Calculated properties

We ran WC on Na2RuF6 in P-31m, trigonal and found that its average DOS within approximately ±0.4 eV of the Fermi level is 0.455 states/eV per atom, its degree of spin polarisation around EF is -99.67 % and its max. atomic spin moment ms is 1.453 μ_B.
When Si substituting for Pd in TiPdGe in P31m (1 in 9) is calculated with r²SCAN, the average DOS within approximately ±0.4 eV of the Fermi level is 0.637 states/eV per atom.
We ran LDA on neutral V_{Ge} (next to 4 Sn) in Sn2SiGe3 in I-4m2, tetragonal (periodic cell with 30 atoms) and found that its average DOS within approximately ±0.4 eV of the Fermi level is 0.181 states/eV per atom.
We ran r²SCAN on neutral V_{Sc} in Sc2WBiO8 in Cmmm, orthorhombic (periodic cell with 24 atoms) and found that its average DOS within approximately ±0.4 eV of the Fermi level is 0.458 states/eV per atom.
When neutral Vac_{Rh} (next to 8 Rh and 4 V) in VRh6Ga in P4/mmm, tetragonal (periodic cell with 32 atoms) is calculated with r²SCAN, the average DOS within approximately ±0.4 eV of the Fermi level is 0.862 states/eV per atom.
We ran r²SCAN on neutral V_{Cu} in YCu4Zn2 in I4/mmm, tetragonal (periodic cell with 28 atoms) and found that its average DOS within approximately ±0.4 eV of the Fermi level is 0.413 states/eV per atom.
We ran r2SCAN+SOC on NbIr2Rh in P4/mmm, tetragonal and found that its average DOS within approximately ±0.4 eV of the Fermi level is 0.434 states/eV per atom.
When Pt_{Pd} in CoPdZn6 in P4/mmm, tetragonal (1 in every 4 substituted) is calculated with GGA-PBEsol (remark: doubtful: it relaxed to a cell whose proportions differ from the given one's by over 8%), the average DOS within approximately ±0.4 eV of the Fermi level is 0.504 states/eV per atom, the degree of spin polarisation around EF is -1.68 %, the total spin magnetic moment of the cell is 0.198 μ_B and the max. atomic spin moment ms is 0.414 μ_B.